Simulation summary

With DFT (r2SCAN), we obtain for Rh2LaSb (space group Pnma) a resistivity × MFP, worst axis of 48.0 ×10⁻¹⁶ Ω m².